Calculated properties

We ran PBEsol ΔSCF on r2SCAN+rVV10 geometries on a surface Hf atom (bonded to 6 O, and to F of the adsorbate; 1.5 Å below the adsorbate-free surface's top heavy atom) beside reacted MoF6 (split into F5MoO (with O from the slab, on Hf) and F (on Hf)) on hydroxylated monoclinic HfO2(001), with 7.6 bridging OH per nm² (coverage 0.95 per nm²) (remark: its lab check passed, but had no case like this; its calibration, in a metal, may not carry over; other products may be lower; less sure for a transition metal in a compound) and found that its Hf 4f7/2 core-level binding energy (CLBE, from the surface's pre-adsorption vacuum level, aligned to one measured peak) is 21.53 eV. We ran PBEsol on the band of the antisymmetric Pt-C stretch of CH3 bonded to Pt (one mode per cell) at the reacting site after the step Pt(MeCp)Me3 → Pt(MeCp)Me2* + Me* on ruthenium(0001) carrying a quarter monolayer of oxygen in hcp hollows, (2×2) (1.0 nm² cell) (remark: not checked against measurements; the product may have lower forms) and found that its infrared intensity I⊥ (per cell, field perpendicular to the surface plane) is 0.2 km/mol. When the gas-phase ligand exchange WH(O)2Cl + AlH3 → WH2(O)2 + AlH2Cl is calculated with PW6B95-D3(BJ)//ωB97X-D3(BJ) (remark: not checked against measurements), the 298 K enthalpy of the transition structure for elementary step 1 of 2 on the singlet PES relative to infinitely separated reactants is -88.4 kJ/mol. When Si3H8(ads) → SiH3SiH2SiH2(ads) + H(ads) on Mo3Si(110) (Si termination, I precoverage 5.9 nm⁻²) (1.35 nm² cell) is calculated with optB88-vdW//rev-vdW-DF2 (remark: the same calculation in rev-vdW-DF2 missed its lab check on clean surfaces' barriers; it may split as it lands; the barrier may be far too high, as the top wasn't joined to the reactant; getting through the layer probably has a higher barrier; no saddle, as the path falls straight to the products), the barrier along the proposed path, relative to the adsorbed reactant is 1.07 eV. When acidic hydrolysis of Si(C2H5)(CH3)2-OSiH3 at the Si-O bond by H3O⁺ in water (cluster model of a silylated oxide or low-k film) (3 further explicit waters, etchant at 1 mol/L, an alternative to the lowest path found, associative path) is calculated with ωB97M-V/C-PCM//B3LYP-D4 (remark: this method missed its lab check; probably too high, as the hydronium must stay beside the bond), the Gibbs free energy barrier at 25 °C (largest rise from the reactants or any preceding minimum) is 97.7 kJ/mol. When the (V(Sc) + N(O)) complex in cubic scandium(III) oxide (Ia-3) (in its lowest form at each charge) is calculated with HSE06 (remark: not checked against measurements), the formation enthalpy change ΔHf of the defect (q = +4, EF = E_VBM) at -1.5% hydrostatic volumetric strain is 188 meV, the formation enthalpy change ΔHf of the defect (q = +4, EF = E_VBM) at +1.5% hydrostatic volumetric strain is -210 meV, the ΔE_form (-1% strain, uniaxial stress ∥ [110], q = +4, EF at VBM, most stable orientation) is 52 meV and the ΔE_form (+1% strain, uniaxial stress ∥ [110], q = +4, EF at VBM, most stable orientation) is -73 meV. We ran r2SCAN on r2SCAN+rVV10 geometries on a C atom (bonded to H and 2 C; C-C 1.38 to 1.48 Å) of intact adsorbed Pt(MeCp)Me3 on bare Ge(100), with buckled dimers (p(2×2)) (coverage 0.78 per nm²) (remark: partly dissociated, with a bond stretched by over 18%; at best metastable, as a reacted form is lower; less sure, as electrons probably drifted into a level that the hole pulls down) and found that its final-state Bader charge of C, including the core-hole charge is -1.21 e and its adsorbate's uptake of Bader electrons in response to core ionisation (overstates the charge transfer) is 0.38. We ran PBEsol on r2SCAN geometries on P-for-Zr substitution in amorphous ZrB2 (mean over sites) (remark: not checked against measurements; a learned potential made the glass; some hops differ from the host atom's; sites were chosen for an easy hop of the host's atom) and found that its Eb(solute–V_Zr), neighbouring pair, positive for attraction is 0.36 eV and its Q − Q_self for the vacancy hop, with Zr as the self-diffusing atom (barrier difference less binding) is -1.14 eV. When zinc on the aluminum site near the interface of a-Al2O3 on a-InGa3Zn2O8 (2.0 Å into the amorphous Al2O3 from interface 2, at a site bonded to 4 O) is calculated with HSE06 (remark: one site in one model; involves a charge at which the stack's own anions bond to each other; not converged with the cell's size; this method missed its lab check), the (+1/-1) charge transition level above the a-InGa3Zn2O8 VBM is 1.60 eV, the trap level (+1/-1) below EC of a-InGa3Zn2O8 is 1.26 eV, the (+1/-1) charge transition level above the a-Al2O3 VBM is 1.26 eV and the trap level (+1/-1) below EC of a-Al2O3 is 4.18 eV. When an O atom (bonded to 4 In; 3.08 Å from the defect) at an O vacancy holding one H (charge +1; as H on metal; the missing O was bonded to 4 In; nearest metals In at 1.9 Å, In at 2.2 Å, In at 2.2 Å, In at 2.7 Å and In at 3.4 Å) in am-In2O3 is calculated with HSE06 on r2SCAN geometries (remark: such values missed their lab check; a learned potential made the glass), the C_Q (e²qQ/h) of ¹⁷O is 3.03 MHz. When gaseous Al(CH2SiMe3)Cl2 (name: dichloro(trimethylsilylmethyl)aluminium) is calculated with G0W0@ωB97X-D3(BJ)//ωB97X-D3(BJ) (remark: not checked against measurements), the binding energy of the occupied level numbered 2 from the HOMO, degenerate sets counted once is 11.2 eV, the binding energy of the occupied level numbered 3 from the HOMO, degenerate sets counted once is 11.7 eV, the binding energy of the occupied level numbered 4 from the HOMO, degenerate sets counted once is 12.0 eV, the binding energy of the occupied level numbered 5 from the HOMO, degenerate sets counted once is 12.3 eV, the binding energy of the occupied level numbered 6 from the HOMO, degenerate sets counted once is 12.7 eV and the binding energy of the occupied level numbered 7 from the HOMO, degenerate sets counted once is 13.2 eV. We ran detailed balance with unit sticking on r2SCAN+rVV10//rev-vdW-DF2 on O2 adsorbed on Al/Cu-terminated η2-CuAl(001) (axes b < c < a) (remark: the same calculation in rev-vdW-DF2 missed its lab check on binding energies; some starts fell apart, so it may be short-lived) and found that its desorption rate constant at 200 °C, log10(k/s⁻¹) is -18.3, its desorption rate constant at 300 °C, log10(k/s⁻¹) is -12.3 and its desorption rate constant at 400 °C, log10(k/s⁻¹) is -8.1. We ran r2SCAN on a freestanding [110]-oriented nanowire, 0.79 nm in diameter, of tantalum monocarbide (Fm-3m) (14 atoms per repeat, as Ta7C7) and found that its proportion of bulk bonds up to 2.68 Å long missing from the unrelaxed as-cut structure is 26 % and its fraction of undercoordinated atoms in the ideal bulk-cut structure is 79 %. When Si(Y) in cubic yttrium(III) oxide (on the Y site with 6 O neighbours at a mean 2.28 Å, net spin 0 μB at charge -1 and 1 μB at charge -2, in a metastable form at charge -2) is calculated with DD-r2SCAN (remark: it has rearranged away from the named sites; such values missed their lab check), the vertical optical ionization energy, electron to the conduction band, initial charge state -2 is 1.82 eV. When Au(Ga) in zinc blende gallium(III) phosphide (F-43m) (charge -1, spin 1/2, about Cs symmetry, nucleus: P with 4 Ga at 2.35 to 2.37 Å, 3.84 Å from the atom with the most spin) is calculated with HSE06 (remark: the isotropic part lacks core polarization), the isotropic ³¹P hyperfine coupling constant is 21.9 MHz and the anisotropic part of the ³¹P hyperfine tensor, (A∥ − a_iso)/2 is 7.35 MHz. We ran TASK on r2SCAN geometries on InGaZnO4 (space group R3m) doped with 1.4×10²¹ cm⁻³ Re on 11.1% of the Zn sites (crystal with Ga and Zn in separate layers, periodic array of neutral dopants, at the undoped r2SCAN lattice, site symmetry 1, no spin-orbit coupling) (remark: not checked against measurements; another form is close in energy, and other methods may prefer it) and found that its penetration of the Fermi level into the rigid conduction band of the undoped host filled with as many electrons is 1.249 eV and its g(EF) of the undoped host in the rigid-band model at equal electron concentration is 2.1e+21 per eV per cm³. We ran harmonic transition-state theory on optB88-vdW//rev-vdW-DF2 on AlI3(ads) → AlI2(ads) + I(ads) on Al-terminated Al3Ta(110), N(CH3)2-precovered at 3.6 nm⁻² (1.4 nm² cell) (remark: the same calculation in rev-vdW-DF2 missed its lab check on clean surfaces' barriers; the layer rearranges into a higher form than its reference, and a lower one may exist; no saddle, and the path may rise further; may be too fast, as any rise to the separated fragments isn't counted) and found that its log10 of the probability of reaction per impinging gas molecule at 300 °C, provided the layer does not block it is -0.2. When an ordered monolayer of the alcohol C4H10O (R-OH → RO* + ½ H2, R = butyl) on bare Ag(111) is calculated with rev-vdW-DF2 (remark: this kind of calculation missed its lab check), the SAM packing density with the lowest energy per adsorbate (3.97 vs 4.63 vs 5.56) is 4.63 molecules/nm². When SiH2I2 + CH3CH(CH3)OH → SiH2IOCH(CH3)2 + HI (gas-phase protonolysis) is calculated with CCSD(T)//ωB97X-D3(BJ) (remark: the same calculation in ωB97M-V missed its lab check on activation energies; its basis overbinds saddles with such heavy atoms, so the barrier is probably too low), the ΔH‡(298 K) relative to separated reactants on the singlet surface is 15.2 kJ/mol. We ran r2SCAN on an O atom (bonded to 1 In and 2 Ga; 2.56 Å from the defect) at interstitial H (charge -1; as H on metal; nearest metals Ga at 1.7 Å, In at 1.8 Å, Ga at 2.3 Å, In at 2.8 Å and Ga at 3.6 Å) in amorphous In-Ga oxide (In:Ga = 1:5) (remark: not checked against measurements; a learned potential made the glass; usually not the lowest form at this charge; without the cell's charged background, about 0.2 eV higher per unit of positive charge; with the core hole its sign may differ) and found that its initial-state O 1s core-level binding energy shift relative to the O average in the defect-free film is 0.05 eV and its initial-state O 1s core-level binding energy shift relative to the same atom in the defect-free structure is 0.16 eV. We ran r2SCAN on AuSn (P63/mmc) (NiAs-type structure, in shear on (0001) along [1-100], other stresses relaxed) and found that its separation of the gold–tin neighbours most extended by the load when sheared to 13% strain is 3.134 Å, its separation of the gold–tin neighbours most extended by the load when sheared to 14% strain is 3.168 Å and its separation of the gold–tin neighbours most extended by the load when sheared to 17.5% strain is 3.309 Å. When antipolar orthorhombic (Pbca) ZrO2 with Al on 12.5% of the cation sites and compensating vacancies on 3.12% of the O sites (clamped to the polar phase's (111) plane at +2% biaxial strain, in its own lowest orientation, one quasi-random Zr28Al4O62 cell) is calculated with LDA (remark: not checked against measurements; the antipolar phase is strongly distorted), the computed band gap Eg (counting any defect levels) is 3.62 eV. When the reaction HBr* → Br* + H* on Hf/N-terminated HfN(100) is calculated with harmonic transition-state theory on RPBE//rev-vdW-DF2 (remark: probably too high; no saddle, as the path falls straight to the products; a reactant or product has no intact minimum), the log10 of the site-normalized backward rate constant in s⁻¹ at unit coverages, 300 °C is -9.0. We ran rev-vdW-DF2//r2SCAN+rVV10 on a neutral In atom on Si's site in hydrogen-terminated Si(001)-2×1 surface (2.36 nm² cell) (remark: r2SCAN+rVV10 missed its lab check) and found that its segregation energy from the ninth atomic layer to the top atomic layer (negative if favourable) is -0.35 eV, its segregation energy from the ninth atomic layer to the second atomic layer, negative if favorable is -0.22 eV, its ΔE_seg, 9th-to-3rd-layer inter-row site, negative = favorable is -0.39 eV, its energy to move the atom from the ninth to the third atomic layer below a dimer row, negative if favourable is 0.15 eV, its layer-9-to-layer-4 segregation energy at a between-row site, negative for favourable segregation is -0.24 eV and its E_seg from layer 9 to layer 4 under a dimer row, negative if favourable is 0.23 eV. When an ordered monolayer of the carboxylic acid C7H5F9O2 (R-COOH → RCOO* + H*, R = 1H,1H,2H,2H-perfluorohexyl, H* on a surface anion) on bare AlN(10-10) (3.24 molecules per nm², 1 per cell) is calculated with rev-vdW-DF2 (remark: this kind of calculation missed its lab check), the monolayer thickness d between the uppermost atoms of the uncoated substrate and of the molecules, neglecting H is 8.8 Å. We ran LAK ΔSCF on r2SCAN geometries on a Zn atom (neighbours O at 1.93, 1.95, 2.08, 2.20 and 2.39 Å; nearest metal Zn at 2.95 Å; 2.58 Å from the defect) at interstitial H (charge +1; as a hydroxyl; nearest metals Zn at 2.6 Å, Ga at 2.8 Å, In at 2.8 Å, In at 2.8 Å and Ga at 2.9 Å) in amorphous In-Ga-Zn oxide (In:Ga:Zn = 2:1:3) (remark: not checked against measurements; a learned potential made the glass; includes a lasting rearrangement of the glass; without the cell's charged background, about 0.2 eV higher per unit of positive charge) and found that its Zn 2p BE shift vs. mean Zn BE of the defect-free film is 0.02 eV. When GaN:Ca,Hf (8.33 and 8.33 cat%, respectively), layered hexagonal structure with the layers fixed flat (clamped to the wurtzite phase's (0001) plane at +2% biaxial strain, one quasi-random Ga40Ca4Hf4N48 cell) is calculated with r2SCAN+rVV10 (remark: not checked against measurements), the unit-cell edge length a is 3.328 Å and the lattice parameter c is 4.819 Å. We ran r2SCAN on HSE06 geometries on Ir on Zr's site in monoclinic ZrO2 (P21/c) (charge +1, spin 1, about C1 symmetry, nucleus: Zr with 7 O at 2.02 to 2.37 Å, 3.43 Å from the atom with the most spin) (remark: not checked against measurements; the ground state is unsure) and found that its quadrupole interaction constant eQV_zz/h for zirconium-91 is -32.3 MHz. We ran PBEsol on r2SCAN geometries on a single interstitial Zr atom in a-TaB2 (relaxed from the largest voids, mean over sites) (remark: the same calculation in r2SCAN missed its lab check; a learned potential made the glass; single hops understate the barrier to diffusion) and found that its single-hop diffusion barrier, easiest hop is 3.12 eV and its solution energy at the saddle point of the lowest-barrier hop, relative to bulk Zr is 2.50 eV. When the second transition state (TS2) on the pathway in which OH⁻ attacks SiF3-NHSi(CH3)3 (a cluster representing SiCN) in water and breaks its Si–N bond (3 further explicit waters, etchant at 1 mol/L, associative path; at this point: H transfer) is calculated with ωB97M-V/SMD//B3LYP-D4, the bond order (Wiberg) of the Si–N linkage to the departing fragment is 0.58, the IAO charge on the central Si atom is 1.97 e and the charge of the departing N atom in the intrinsic atomic orbital basis is -1.02 e. When the recoil ejection of N from the surface of bare TiN(111), ending in Ti (kick along the outward normal to the N atom, which has 6 N-Ti bonds to the surface and lies 1.14 Å below the highest atom, 0.93 nm² cell at 0 K) is calculated with r2SCAN molecular dynamics (remark: not checked against measurements; r2SCAN probably overstates the slab's magnetism), the estimated residual outward kinetic energy of N after escape, for a recoil energy of 9.892 eV is 0.49 eV and the estimated residual outward kinetic energy of N after escape, for a recoil energy of 12.44 eV is 3.14 eV. When planar-constrained hexagonal h-BeO with 50% of the cations replaced by Mg (stress-free, one quasi-random Be24Mg24O48 cell) is calculated with r2SCAN+rVV10, the average effective coordination number of Be is 3.1, the mean bond length around Be is 1.619 Å, the average effective coordination number of Mg is 4.5, the mean bond length around Mg is 1.984 Å, the average effective coordination number of O is 2.6 and the mean bond length around O is 1.703 Å.